Simulation summary

Crystal & Space group & Functional & Result \\
\hline
Sn$_{3}$(AsO$_{4}$)F$_{3}$ & R3 & r²SCAN & field gradient Vzz (Sn) -25.1 ×10²¹ V/m²; field gradient's asymmetry (Sn) 0.36; field gradient Vzz (As) 0.63 ×10²¹ V/m²; field gradient's asymmetry (As) 0.00; quadrupole coupling size (As) 4.75 MHz; highest NQR line (As) 2.38 MHz \\
KCaScBr$_{6}$ & P$\bar{3}$1c & r²SCAN+rVV10 & field gradient Vzz (Br) 10.7 ×10²¹ V/m²; field gradient's asymmetry (Br) 0.80; quadrupole coupling size (Br) 79.9 MHz; highest NQR line (Br) 44.0 MHz \\
ZrTiC$_{2}$ & R$\bar{3}$m & r²SCAN & field gradient Vzz (Zr) 0.73 ×10²¹ V/m²; field gradient's asymmetry (Zr) 0.00; quadrupole coupling size (Zr) 3.09 MHz; highest NQR line (Zr) 0.927 MHz; field gradient Vzz (Ti) -0.37 ×10²¹ V/m²; field gradient's asymmetry (Ti) 0.00 \\
BaAg$_{3}$Ga$_{2}$ & P6/mmm & r²SCAN & field gradient Vzz (Ba) 4.70 ×10²¹ V/m²; field gradient's asymmetry (Ba) 0.00; quadrupole coupling size (Ba) 26.8 MHz; highest NQR line (Ba) 13.4 MHz; field gradient Vzz (Ag) 5.13 ×10²¹ V/m²; field gradient's asymmetry (Ag) 0.23 \\
K$_{2}$BaPaTe$_{4}$ & P2/m & r²SCAN+rVV10 & field gradient Vzz (Ba) 4.56 ×10²¹ V/m²; field gradient's asymmetry (Ba) 0.93; quadrupole coupling size (Ba) 26.0 MHz; highest NQR line (Ba) 14.8 MHz \\
Na2Mn2VTe6 & C2/m & r²SCAN+rVV10 & field gradient Vzz (Na) -0.26 ×10²¹ V/m²; field gradient's asymmetry (Na) 0.70; quadrupole coupling size (Na) 0.651 MHz; highest NQR line (Na) 0.351 MHz; field gradient Vzz (Mn) -0.19 ×10²¹ V/m²; field gradient's asymmetry (Mn) 0.19 \\
BaNiCuGa & R3m & r²SCAN & field gradient Vzz (Ga) 12.0 ×10²¹ V/m²; field gradient's asymmetry (Ga) 0.00; quadrupole coupling size (Ga) 49.7 MHz; highest NQR line (Ga) 24.8 MHz \\
DyNiGe3 & Cmmm & r²SCAN & field gradient Vzz (Ni) -3.45 ×10²¹ V/m²; field gradient's asymmetry (Ni) 0.09; quadrupole coupling size (Ni) 13.5 MHz; highest NQR line (Ni) 6.77 MHz \\